{"formula": "low-density amorphous InGaZnO₄ (4.75 g/cm³)", "case": "O atom (bonded to 1 Ga and 3 Zn; 3.79 Å from the defect) at interstitial H (charge +1; as a hydroxyl; nearest metals In at 2.6 Å, In at 2.6 Å, Zn at 2.8 Å, In at 2.8 Å and Zn at 3.0 Å)", "xc": "HSE06 on r²SCAN geometries", "remark": "such values missed their lab check; a learned potential made the glass", "¹⁷O quadrupole coupling C_Q (eQV_zz/h) [MHz]": 1.42}
{"formula": "LiNbO3", "sg": "R3c", "case": "cleavage on the (01-12) plane, LiNbO3-type structure, cut between atomic planes 0.98 Å apart, with Li outermost on one side and O on the other", "xc": "r²SCAN", "remark": "not checked against measurements", "peak tensile stress in unrelaxed cleavage [GPa]": 19.2, "opening δ at σ_max [Å]": 0.49}
{"formula": "initially bare β-Si3N4(10-10), after adsorbing 4.5 Cl per nm²", "case": "reaction 1/2 Cl2(g) → Cl(surface), 1.32 nm² cell", "xc": "r²SCAN+rVV10", "remark": "not checked against measurements; a rebuilt layer, which a real surface needn't reach", "avg. reaction energy, zero to current coverage [eV]": -2.63, "average ΔE of reaction over the coverage range from 3.0 per nm² to the present coverage [eV]": -1.50}
{"formula": "one Ag atom on free-standing monolayer 1H-WS2 with one W vacancy", "case": "at the transition state for passing through", "xc": "r²SCAN+rVV10", "energy required to deform the sheet [eV]": 0.41}
{"formula": "the reaction Ta(CH3C(CH2)CH3)Cl4* → TaCl4* + CH3C(CH2)CH3* on Al-terminated Al3Ta(110)", "xc": "rev-vdW-DF2", "remark": "this method missed its lab check", "forward activation barrier from the adsorbed reactant [eV]": 0.33}
{"formula": "CF₃SO₂ + OH dissociation channel of the isolated CF₃SO₃H molecule", "case": "parent molecule: trifluoromethanesulfonic acid", "xc": "r²SCAN-D4//ωB97X-D3(BJ)", "remark": "not checked against measurements", "0 K bond dissociation energy [eV]": 3.51}
{"formula": "Si(100)-(2×1), with one OH and one H on each dimer, and every OH on the same side of the row", "case": "C atom (bonded to 2 H, C and Ga; one of 3 alike) of intact adsorbed GaEt3, coverage 0.85 per nm²", "xc": "r²SCAN ΔSCF on r²SCAN+rVV10 geometries", "remark": "its lab check passed, but had no case like this", "C 1s XPS binding energy referred to the vacuum level of the surface before adsorption and calibrated to a single measured peak [eV]": 287.56}
{"formula": "elementary step Al(CH₃)₂Cl₂* → Al(CH₃)₂Cl* + Cl* at the Al/Sc-terminated (111) surface of Al₃Sc", "xc": "rev-vdW-DF2", "remark": "this method missed its lab check", "forward activation barrier from the adsorbed reactant [eV]": 0.10}
{"formula": "Ir2Zn11", "sg": "I-43m", "xc": "rev-vdW-DF2", "remark": "not checked against measurements", "Gibbs free energy of formation at 200 °C (harmonic approximation) [eV atom⁻¹]": -0.168, "Gibbs free energy of formation at 300 °C (harmonic approximation) [eV atom⁻¹]": -0.165, "Gibbs free energy of formation at 400 °C (harmonic approximation) [eV atom⁻¹]": -0.162}
{"formula": "gaseous Mg(OH)(OiPr)", "case": "name: hydroxo(isopropoxo)magnesium", "xc": "ωB97M-V//ωB97X-D3(BJ)", "remark": "not checked against measurements", "ionisation energy (vertical) [eV]": 9.38, "adiabatic ionization energy [eV]": 8.89, "adiabatic electron affinity [eV]": 0.26, "anion VDE [eV]": 1.02}
{"formula": "amorphous In-Zn-O with In:Zn = 1:2", "case": "O atom (bonded to 3 In and 1 Zn; to 2 In and 2 Zn without the defect; 3.70 Å from the defect) at interstitial H (charge -1; as a hydroxyl; nearest metals Zn at 2.5 Å, Zn at 2.5 Å, Zn at 2.7 Å, In at 2.9 Å and Zn at 3.1 Å)", "xc": "HSE06 on r²SCAN geometries", "remark": "such values missed their lab check; a learned potential made the glass; it may ionize in a larger cell; metals trap two of the electrons, and in HSE06 such forms are almost never as stable as charge +1; includes a lasting rearrangement of the glass", "¹⁷O quadrupole coupling C_Q (eQV_zz/h) [MHz]": 6.13}
{"formula": "Si on Hf's site in a stack of monoclinic HfO2(001) between Ti3AlC(001) electrodes", "case": "2.9 Å from the electrode's outer plane at interface 1, at a site bonded to 6 O, 7.5×10¹³ per cm²", "xc": "LAK", "remark": "one site in one model; far spins add noise; not checked against measurements", "formation energy ΔE_form at μe = electrode Fermi energy (reference phases: Si and HCP Hf) [eV]": 2.86}
{"formula": "La_Hf–V_O pair at the 180° (010) DW in polar o-phase HfO₂ (Pca2_1)", "case": "tetragonal distortion in phase across the boundary, polar layers not offset, net charge +1, pair at nonpolar parent coordinates (0, 0, 0) and (-0.25, -0.25, -0.25), O site of coordination number 3, 53 Å² of boundary per pair", "xc": "r²SCAN+rVV10", "remark": "not checked against measurements; the defect's form is only metastable; uncorrected for its images' field, which can attract the wall; the defect changes its form as the wall passes", "defect energy offset between the two domains, magnitude [eV]": 0.336}
{"formula": "monoclinic ZrO₂", "sg": "P2₁/c", "case": "iron substitutional on zirconium, charge -1, spin 5/2, about C1 symmetry, nucleus: O with 1 Fe at 1.96 Å and 2 Zr at 2.03 to 2.14 Å, 1.96 Å from the atom with the most spin", "xc": "HSE", "smallest-magnitude principal value of the ¹⁷O hyperfine tensor [MHz]": -10.7, "¹⁷O principal hyperfine coupling constant (middle by magnitude) [MHz]": -12.0, "largest-magnitude principal value of the ¹⁷O hyperfine tensor [MHz]": -19.7, "A_iso^core(¹⁷O) [MHz]": 3.69}
{"formula": "tetragonal (P42/nmc) Hf0.5Zr0.5O2 with Gd on 6.25% of the cation sites, Ga on 6.25% of the cation sites and compensating vacancies on 3.12% of the O sites", "case": "stress-free, one quasi-random Hf14Zr14Gd2Ga2O62 cell", "xc": "DFT-LDA", "remark": "the same calculation in r2SCAN+rVV10 missed its lab check", "ΔE vs. Pca2_1 [meV per formula unit]": -35.5}
{"formula": "Ni5Al3", "sg": "Cmmm", "case": "Al vacancy, with the a axis shorter than b", "xc": "RPBE", "remark": "the same calculation in r2SCAN missed its lab check on diffusion in compounds", "E_f,eff (300 °C, stoichiometric composition) [eV]": 1.33}
{"formula": "methylated amorphous SiO₂ as a model for SiOCH, with 2.8 Si–CH₃ nm⁻² and 1.4 OH nm⁻²", "case": "reaction O-H* + Mo(PhEt)2 → O-Mo(PhEt)(PhEt·H)* (Mo(PhEt)2 = bis(ethylbenzene)molybdenum), 1.45 nm² supercell, gas pressure 10 Pa", "xc": "transition-state theory on HSE06-D3(BJ)//r²SCAN+rVV10", "remark": "r2SCAN+rVV10 missed its lab check on sticking probabilities; a lower path may exist; one patch of a glass that a learned potential made; the saddle may be that of another motion; the slab may have a lower form", "Arrhenius parameter Ea for the rate constant from the adsorbed state at 250 °C [eV]": 1.54, "log10 k_fwd (k_fwd in s⁻¹, adsorbed reactant) at 250 °C": -1.9, "log10 of the backward rate constant (s⁻¹) at 250 °C": 4.0, "log10 of the forward turnover frequency in s⁻¹ at 250 °C, neglecting the reverse reaction": -7.8}
{"formula": "4H-SiC", "case": "tin substitutional on silicon, polytype 4H, site Si_h, defect charge q = 0, defect conc. 1E20/cm3, directional avg.", "xc": "r²SCAN + T-matrix and Boltzmann transport", "remark": "this method missed its lab check", "lattice thermal conductivity at 300 K with a boundary scattering length of 20 nm [W/(m K)]": 25.8, "lattice thermal conductivity at 300 K with a boundary scattering length of 100 nm [W/(m K)]": 54.9, "lattice thermal conductivity at 300 K with a boundary scattering length of 1000 nm [W/(m K)]": 88.6}
{"formula": "freestanding Hf₀.₅Zr₀.₅O₂ membrane with (100) faces and 6 cation layers, derived from the polar oIII polymorph (Pca2_1)", "case": "polar axis c, Hf and Zr in alternate planes, 1×2 cell, bare, doped with 1 La for Hf and 1 interstitial H per 51 Å² cell, dopants in the outermost cation layer at the face with the lower vacuum level before doping", "xc": "one-shot HSE06 on r²SCAN+rVV10 orbitals and geometries", "remark": "not checked against measurements; the doped film is only metastable", "dissolution energy of hexagonal La₂O₃ together with H₂O (displaced host cations form monoclinic HfO₂) [eV per La]": -1.864}
{"formula": "a free-standing (0001) film of 3 cation layers cut from wurtzite (P63mc) GaN", "case": "2×2 cell, with 3 × (OH⁻ added on the positive face and H⁺ added on the negative face) per 35 Å² cell", "xc": "HSE06 on r²SCAN+rVV10 geometries", "remark": "not checked against measurements", "surface energy per unit area (mean of both faces, relative to the crystal and free H2O at 0 K) [J/m2]": 0.23, "energy with respect to bulk wurtzite (P63mc) and gas-phase H₂O at 0 K [meV per cation]": 82.2}
{"formula": "cleavage of the PO–H bond in gas-phase P(O)H", "xc": "CCSD(T)//ωB97X-D3(BJ)", "remark": "not checked against measurements", "0 K bond dissociation energy [eV]": 2.79}
{"formula": "aqueous oxidation of the Si-Si bond of Si(OSiH3)(SiH3)(OH)-SiH3 (a cluster model of silicon with oxygen) by HO2⁻", "case": "3 more waters included explicitly, 1 mol dm⁻³ etchant, oxidation proceeds stepwise", "xc": "PBE0-D3(BJ)/SMD//B3LYP-D4", "remark": "this method missed its lab check", "Gibbs free energy of the reactant complex relative to the separated reactants at 25 °C [kJ/mol]": -19.5, "ΔG of TS1 for Si-O bond formation at 25 °C with respect to the separate reactants [kJ/mol]": 18.2, "Gibbs free energy change for forming the intermediate adduct from the separated reactants at 25 °C [kJ/mol]": -2.5, "Gibbs free energy of TS2 (Si–O formation, Si–Si and O–O cleavage, H transfer) relative to the separated reactants at 25 °C [kJ/mol]": 7.1, "relative Gibbs energy of the post-reaction complex (25 °C, separated reactants as zero) [kJ/mol]": -541.5}
{"formula": "fluorine-on-oxygen substitutional defect in amorphous indium-gallium-zinc oxide (In:Ga:Zn molar ratio of 1:1:2)", "xc": "HSE06 (relaxed in HSE06)", "remark": "a learned potential made the glass; not checked against measurements; some of its traps are shallow in r2SCAN, and may ionise in a larger cell", "σ of ε(+1/-1) over sites [eV]": 0.31}
{"formula": "reaction Rh(C2H4)2(Cp)* → Rh(C2H4)(Cp)* + C2H4* on Rh(111)", "xc": "RPBE//rev-vdW-DF2", "remark": "a lower path, on which other bonds change too, may exist", "TS energy vs. gas-phase reactant [eV]": 1.76}